crystal, symmetry, system, method, work function φ [eV]
Y8Ti, I4/mmm, "(101) surface, 8.8 Å film", optPBE-vdW, 3.0
(1 1 0)-oriented ScRu2Bi surface, #225, 4.5 Å film, DFT (PBEsol), 3.5
BaPdGa, P213, "(001) surface, 10.2 Å film", HSE12, 2.8
(1 0 0)-oriented Au2Zn2In surface, #127, 7.8 Å film, SG4, 4.4
(0001)-oriented Fe3Ni surface, #166, 4.0 Å film, DFT (PBEsol), 4.2
(1 1 0)-oriented BaCaZn surface, #123, 5.5 Å film, r2SCAN+SOC, 2.6
(11-20)-oriented TiCoSn surface, #194, 8.8 Å film, r2SCAN+rVV10, 4.7
(10-10)-oriented La2Zn3Al6 surface, #189, 6.7 Å film, DFT (PBEsol), 3.7
(1 0 0)-oriented PtZn3 surface, #139, 3.8 Å film, DFT (PBEsol), 4.2
(1 0 0)-oriented ScCoBN surface, #129, 9.9 Å film, DFT (r2SCAN), 4.1
(0 1 0)-oriented Ni3Si4 surface, #12, 5.4 Å film, DFT (PBEsol), 4.9
(10-10)-oriented Zr6Ga2Al surface, #189, 13.0 Å film, r2SCAN+SOC, 3.7